DFT results

* InCo₄Fe₂Sb [R-3m]: DFT (r2SCAN) (remark: doubtful) density of states N(E) averaged over approximately EF ± 0.4 eV 0.247 states/eV per atom, electron spin polarization in an energy window around EF 23.57 %
* IrRu₅ [R32], neutral V_Ru (next to 3 Ir and 9 Ru), 24-atom cell: DFT (PBEsol) density of states N(E) averaged over approximately EF ± 0.4 eV 0.912 states/eV per atom
* Sn2PbSi [Pmm2], In substituting for Sn (next to 2 Pb and 2 Sn), 25% In: PW91 density of states N(E) averaged over approximately EF ± 0.4 eV 0.262 states/eV per atom
* Zr₃HfN₄ [Pm-3m]: DFT (r2SCAN) density of states N(E) averaged over approximately EF ± 0.4 eV 0.307 states/eV per atom
* C15 HfFe2 [Fd-3m], neutral Fe-on-Hf antisite, 24-atom cell: DFT (r2SCAN) density of states N(E) averaged over approximately EF ± 0.4 eV 0.465 states/eV per atom, electron spin polarization in an energy window around EF -4.84 %, net spin magnetization integrated over the cell 33.71 μ_B, maximum site-projected spin moment 3.127 μ_B
* Hf₄CN₃ [R-3m], neutral V_Hf (next to 6 N), 32-atom cell: SCAN density of states N(E) averaged over approximately EF ± 0.4 eV 0.223 states/eV per atom
* WTaN₂ [Pmm2]: PW91 density of states N(E) averaged over approximately EF ± 0.4 eV 0.382 states/eV per atom
* TiMoN2 [P-6]: DFT (r2SCAN) density of states N(E) averaged over approximately EF ± 0.4 eV 0.162 states/eV per atom
* MoTaS₂Se₂ [P-6m2], P_S, 1 in 8: DFT (LDA) density of states N(E) averaged over approximately EF ± 0.4 eV 0.415 states/eV per atom
* Al₁₀Ni₃Rh₂ [P4/mmm]: r2SCAN+rVV10 density of states N(E) averaged over approximately EF ± 0.4 eV 0.395 states/eV per atom
* CoPtO₂ [R-3m]: DFT (PBEsol) density of states N(E) averaged over approximately EF ± 0.4 eV 0.262 states/eV per atom
* TiP-type hafnium phosphide [P6₃/mmc], S_P (site 2 of 2), 1 in 16: DFT (r2SCAN) density of states N(E) averaged over approximately EF ± 0.4 eV 0.288 states/eV per atom